Crystal, Space group, System, Method, Work function [eV], measured
Zr3Ga2, P4/mbm, "(110) surface, ending in Ga over Zr2Ga2", r2SCAN, 4.56, -
Ta, Im-3m, "(110) surface, ending in Ta over Ta", r2SCAN, 4.85, "work function = 4.76 eV (bcc, (110) face, mean of published values)"
Rh2MnGa, "Fm-3m, #225", "(111) surface, Rh termination above Ga", r2SCAN, 4.37, -
La2NiGa10, "I4/mmm, #139", "(116) surface, Ga termination above 3 Ga", r2SCAN, 4.13, -
Nb2AlC MAX phase, -, "(10-11) surface, Al termination above Nb", r2SCAN, 4.06, -
Cu3V2O9(O2), "C2/m, #12", "(001) surface, a half layer of O termination above 2 O, V and O", r2SCAN, 7.05, -
SrPdIn4, "Cmcm, #63", "(112) surface, In termination above Pd", r2SCAN, 3.76, -
CaLaMgZn, "P4mm, #99", "(100) surface, MgZn termination above CaLa", r2SCAN, 3.59, -
Fe11Si, Cmmm, "(001) surface, ending in Fe2Si over 3 Fe", r2SCAN, 3.77, -
FeCo3, "P4/mmm, #123", "(100) surface, a half layer of Co termination above FeCo", r2SCAN, 4.55, -
LaMgNiSn2, "P4/nmm, #129", "(001) surface, a half layer of Mg termination above Sn", r2SCAN, 3.49, -
ordered W0.5Mo0.5, "P4/nmm, #129", "(001) surface, 2 Mo termination above WMo", r2SCAN, 3.77, -
Ti3NbAl2C2, P3m1, "(10-11) surface, ending in Nb over C", r2SCAN, 3.57, -
Ni5Zn2Al, "I4/mmm, #139", "(101) surface, Ni termination above Ni and Ni", r2SCAN, 4.73, -
SrLaGa3, "Cmcm, #63", "(010) surface, Sr termination above Ga", r2SCAN, 2.28, -
VWP4, "Cm, #8", "(10-1) surface, P termination above P and W", r2SCAN, 5.28, -
4H-BaRuO3, P63/mmc, "(10-11) surface, ending in BaO3 over Ba", r2SCAN, 3.46, -
VCr2Ga, "Ama2, #40", "(100) surface, Cr termination above VCrGa", r2SCAN, 3.67, -
Nb4CuSi, "P4/mcc, #124", "(110) surface, 2 Nb termination above Nb", r2SCAN, 4.01, -
Zr3AsN, Cmcm, "(001) surface, ending in Zr over N", r2SCAN, 3.42, -
TaNiGa, "F-43m, #216", "(100) surface, Ni termination above TaGa", r2SCAN, 4.40, -
Y5Cu3, "P4/mmm, #123", "(100) surface, 2 Cu (out of Y2Cu2) termination above Y3Cu", r2SCAN, 4.01, -
Rh5Al6, "Immm, #71", "(011) surface, Al termination above Rh and Al", r2SCAN, 4.07, -
TiW4B6, Cmmm, "(110) surface, ending in half a plane of B over Ti", r2SCAN, 4.38, -
MnTaV2O8, "Cmmm, #65", "(110) surface, 2 O termination above 2 V", r2SCAN, 5.75, -
TiIr, "Pm-3m, #221", "(111) surface, Ti termination above Ir", r2SCAN, 2.78, -
Ti6Rh7Al16, "Fm-3m, #225", "(100) surface, 4 Al termination above Ti", r2SCAN, 4.20, -
Gd2CBr, "P63/mmc, #194", "(10-11) surface, Gd termination above C", r2SCAN, 3.04, -
SrAu2Ga2, P4/nmm, "(001) surface, ending in Ga over 2 Au", r2SCAN, 4.32, -
Nb3Cr3N, "Fd-3m, #227", "(110) surface, a half layer of Cr termination above 2 Nb", r2SCAN, 3.84, -
NiAs-type CuSn, -, "(0001) surface, Cu termination above Sn", r2SCAN, 4.08, -
BaTi2As2O, "P4/mmm, #123", "(100) surface, TiAs2 termination above BaTiO", r2SCAN, 4.59, -